First-principles data

According to r2SCAN+rVV10, one H2O molecule in ZnSnO$_{3}$ in non-crystalline form (static, min.-energy site, 1 cell, d(center–nearest atom) = 1.18 Å in pristine glass, min. contact d(H···O) = 1.39 Å) (remark: a learned potential made the glass; bonds of the glass change; for the intact gas, which may also react with the glass; the energy may include a settling of the glass) has a highest harmonic frequency of the guest (host atoms fixed) of 3170 cm-1, a harmonic vibrational frequency of the guest's 2nd highest mode with the glass atoms frozen of 2080 cm-1, a harmonic vibrational frequency of the guest's 3rd highest mode with the glass atoms frozen of 1570 cm-1, a 4th highest harmonic frequency from the guest-only partial Hessian of 1090 cm-1, a 5th highest harmonic frequency from the guest-only partial Hessian of 1010 cm-1 and a 6th highest harmonic frequency from the guest-only partial Hessian of 930 cm-1.